Computed values

At the GGA-PBE level, a neutral Cu vacancy ($\mathrm{V_{Cu}}$) (site 4 of 4) in InCu$_7$O$_4$ [P2/m] (24 atoms per supercell) (remark: doubtful) shows a total magnetization of the cell of 0.001 μB and a highest spin magnetic moment among all atomic sites of 0.000 μB.
At the PBE+D3(BJ) level, a neutral Sn vacancy in rutile SnO2 [P42/mnm] (24-atom cell) shows a total magnetization of the cell of 3.997 μB and a highest spin magnetic moment among all atomic sites of 0.406 μB.
At the GGA-PBE level, Hg replacing Ga ($\mathrm{Hg_{Ga}}$) in ordered Ga$_{0.5}$Al$_{1.5}$O$_3$ [R3] (1/4 substitution) shows a total magnetization of the cell of 1 μB and a highest spin magnetic moment among all atomic sites of 0.162 μB.
According to LDA+U, Ag replacing Ca ($\mathrm{Ag_{Ca}}$) (6-fold site) in Ca$_2$AsCl [P3m1] ((0001) biaxial strain ε$_∥$ = +1.5% (ordered-cell indexing), 1 of 18 sublattice sites) (remark: doubtful: the moment doesn't fit the electron count, so bands are partly filled on this k-mesh) has a total magnetization of the cell of 0.877 μB and a highest spin magnetic moment among all atomic sites of 0.066 μB.